Q: What does MS0 give for the V_Sn (q = 0) defect (site 2 of 6) in Sn₆Ge₇Si₃ in Pm (32-atom cell, μi = μi(pure element)) (remark: doubtful: it includes the strain energy of another functional's geometry)?
A: The formation enthalpy is 1.93 eV.

Q: What does r²SCAN give for a neutral O vacancy (5-fold site) in LaCuO3 in Imma (40-atom cell, from the pure elements)?
A: The formation enthalpy is 1.33 eV.

Q: What does PET-OMat-S (machine-learned potential) give for a neutral Si interstitial in Zr3Ni4Si4 in Immm (33-atom cell, from the pure elements)?
A: The formation enthalpy is 1.96 eV.

Q: What does r²SCAN+D3(BJ) give for the V_Se (q = 0) defect (site 1 of 3) in W₃TaS₅Se₃ in P1 (24-atom cell, μi = μi(pure element))?
A: The formation enthalpy is 3.41 eV.

Q: What does HSE06 give for a neutral O interstitial in Mg5AgZn2 in Fmmm (32-atom cell, from the pure elements) (remark: doubtful: it includes the strain energy of another functional's geometry)?
A: The formation enthalpy is -3.45 eV.

Task: estimate the PBEsol result for the Bi_Sb (q = 0) defect in In₂SbBi in P4̄m2 (32-atom cell, μi = μi(pure element)).
Answer: formation enthalpy 0.25 eV

Task: estimate the HSE06 result for the V_O (q = 0) defect in FeK₂O₆I in Fm3̄m (40-atom cell, μi = μi(pure element)) (remark: not the ground state; doubtful: it includes the strain energy of another functional's geometry).
Answer: formation enthalpy 1.29 eV

Q: What does PBEsol give for a neutral In-on-Cr antisite in InCrO3 in R-3 (40-atom cell, from the pure elements)?
A: The formation enthalpy is 1.10 eV.